DFT results

| Formula | Space group | Method | Remark | Result |
|---|---|---|---|---|
| ordered In0.5Al0.5Bi | #38 | PBEsol | - | formation energy from the elements 0.09 eV/atom |
| Li4MnTe4 | #121 | PBEsol | - | mean atomic volume 26.5 Å^3/atom |
| C4H11NO2 | P21/c | rVV10 | - | lowest ω_opt(Γ) (< 0 if imaginary) 54.31 cm-1 |
| Sn2As2Te5 | #164 | LDA (VWN) | doubtful: the gap is so narrow that the bands may be inverted | electron effective mass m* 0.05 m0 |